First-principles data

Q: What does r2SCAN meta-GGA give for the carbon–tellurium complex (C$_{As}$–Te$_{As}$) in aluminium arsenide (charge 0, Cs symmetry, local vibrational mode: the 6th highest of 13 found about its light atoms, mostly of atoms other than the defect's C, in a phonon gap) (remark: its lab check passed, but had no case like this; further local modes may be missing)?
A: The harmonic vibrational wavenumber is 314 cm^-1.

Task: estimate the HSE06 hybrid DFT result for lithium on the gallium site (Li$_{Ga}$) in gallium monophosphide (net magnetization 1 μB (q = -1), 0 μB (q = -2)) (remark: such values missed their lab check).
Answer: effective phonon frequency ħΩ for charge state -1 in the -1/-2 configuration coordinate diagram 16 meV, E(q = -2, R$_{eq}$ of q = -1) − E(q = -2, R$_{eq}$ of q = -2) 0.22 eV, Huang-Rhys parameter for charge state -2, from the relaxed geometry of charge state -1 9.3, effective phonon frequency ħΩ for charge state -2 in the -1/-2 configuration coordinate diagram 23 meV and PL FWHM (0 K, electron capture, initial charge -1) 0.19 eV

Q: What does RPBE//r²SCAN+rVV10 give for initially unpassivated ruthenium (10$\bar{1}$0) surface with chlorine adsorbed to an areal density of 13.1 atoms/nm² (A = 0.92 nm² per surface cell) (remark: a rebuilt layer, which a real surface needn't reach; r2SCAN+rVV10 missed its lab check on level shifts; r2SCAN+rVV10's magnetism here may be an artefact)?
A: The Φ is 6.08 eV and the change in surface work function compared with the surface before modification is 1.51 eV.

Q: What does r2SCAN meta-GGA give for an O atom (bonded to 1 In and 2 Ga; to 1 In and 3 Ga without the defect; 2.81 Å from the defect) at interstitial H (charge -1; as a hydroxyl; nearest metals In at 2.6 Å, Ga at 2.8 Å, In at 2.9 Å, Ga at 3.0 Å and In at 3.1 Å) in amorphous In-Ga-Zn oxide (In:Ga:Zn = 2:3:1) (remark: not checked against measurements; a learned potential made the glass; metals trap two of the electrons, and in HSE06 such forms are almost never as stable as charge +1; includes a lasting rearrangement of the glass; without the cell's charged background, about 0.2 eV higher per unit of positive charge; with the core hole its sign may differ)?
A: The initial-state O 1s core-level binding energy shift relative to the O average in the defect-free film is -0.04 eV and the O 1s binding energy shift without final-state effects, relative to the same atom in the absence of the defect is -0.62 eV.

Q: What does RPBE on r²SCAN geometries give for interstitial germanium (Ge$_{i}$) in orthorhombic iridium monosilicide in Pnma (remark: not checked against measurements; a lower, disordered structure isn't counted; it pushes an atom of Si off its site)?
A: The Ge defect formation energy (reference: elemental bulk Ge) is 2.33 eV.

Task: estimate the HISS result for interstitial Zn near the a-Al$_{2}$O$_{3}$/a-InGaZn$_{4}$O$_{7}$ interface (5.5 Å into the amorphous Al2O3 from interface 1, bonded to 4 O at charge +2) (remark: one site in one model; shallow levels aren't counted; includes a wider rearrangement of the stack; the defect moves or rebonds away from this site).
Answer: most stable charge state over the full E$_{F}$ range of the a-InGaZn$_{4}$O$_{7}$ bandgap 2 e

Task: estimate the r²SCAN+rVV10 result for one triplet O2 molecule in amorphous Si$_{40}$O$_{70}$ cell representing SiOₓ at x = 1.75 (at one cell's bottleneck, in a ring of 7 Si and 7 O atoms, centred 1.99 Å from the nearest atom of the undisturbed glass, closest contact O to O 2.49 Å, at the transition state) (remark: the glass is a bond-switching model; the search can miss sites where the gas takes an electron or reacts).
Answer: q$_{Bader}$(molecule) -0.04 e, ratio of the molecule's spin magnetic moment to its gas-phase value 0.99, molecular bond length 1.227 Å, max. atomic displ. (host atoms) 0.59 Å and strain energy E$_{strain}$ of the host glass 0.45 eV

Q: What does DD-PBE0 on HSE06 geometries give for the hafnium–zinc complex (Hf$_{Ga}$–Zn$_{Ga}$) in beta-gallium sesquioxide in C2/m (charge +1, spin 1/2, on the Ga site with 4 O at a mean 1.84 Å and the Ga site with 6 O at a mean 2.00 Å, about C1 symmetry, nucleus: Ga with 4 O at 1.83 to 1.88 Å, 3.26 Å from the atom with the most spin) (remark: the isotropic part lacks core polarization)?
A: The A$_{iso}$(⁶⁹Ga) is -29.6 MHz and the axial hyperfine coupling constant b of ⁶⁹Ga (with A∥ = a + 2b) is 0.48 MHz.

Task: estimate the HSE06 ΔSCF on r²SCAN+rVV10 geometries result for a C atom (bonded to 3 H and O) of intact adsorbed MeOH on clean α-Al$_{2}$O$_{3}$(1$\bar{1}$02) slab (θ = 0.82 nm⁻²).
Answer: C 1s binding energy (referenced to the vacuum level of the adsorbate-free surface, calibrated to one measured line) 292.11 eV

Q: What does HSE06 hybrid DFT give for the nitrogen–lithium complex (N$_{O}$–Li$_{i}$) in α-quartz silicon(IV) oxide in P3$_{2}$21 (charge -1, spin 1/2, about C1 symmetry, nucleus: N with 2 Si at 1.62 to 1.63 Å and 1 Li at 1.89 Å, part of the defect, 4.43 Å from the atom with the most spin) (remark: this charge is never the stable one)?
A: The isotropic hyperfine parameter A$_{iso}$ of ¹⁴N is 0.88 MHz, the nitrogen-14 anisotropic hyperfine parameter (A∥ − a)/2 is 0.09 MHz, the ¹⁴N quadrupole coupling constant e²qQ/h is 1.29 MHz, the EFG asymmetry parameter η is 0.25, the N↑ − N↓ in the atom's Voronoi cell is 0.002 electrons and the site-projected net spin of p character (PAW sphere) is 0.001 electrons.

Q: What does HSE06 hybrid DFT give for Ta on Si's site in 4H-SiC in P63mc (4H polytype, charge -1, spin 1, on the quasi-cubic site of Si, about C3v symmetry, nucleus: Si with 4 C at 1.86 to 1.91 Å, 3.31 Å from the atom with the most spin, mean of 3 alike)?
A: The N↑ − N↓ in the atom's Voronoi cell is 0.020 electrons, the site-projected net spin of s character (PAW sphere) is 0.005 electrons, the site-projected net spin of p character (PAW sphere) is 0.005 electrons and the integrated d spin density inside the atomic PAW sphere is 0.002 electrons.

Q: What does r2SCAN meta-GGA give for an O atom (bonded to 1 In, 1 Ga and 2 Zn; 3.32 Å from the defect) at an O vacancy holding two H (charge 0; as two H on metals; the missing O was bonded to 4 Zn; nearest metals Zn at 1.8 Å, Zn at 2.1 Å, Zn at 2.4 Å, Zn at 2.8 Å and Ga at 3.4 Å) in amorphous In-Ga-Zn oxide (In:Ga:Zn = 1:3:6) (remark: not checked against measurements; a learned potential made the glass; with the core hole its sign may differ)?
A: The initial-state O 1s core-level binding energy shift relative to the O average in the defect-free film is 0.27 eV and the O 1s binding energy shift without final-state effects, relative to the same atom in the absence of the defect is -0.03 eV.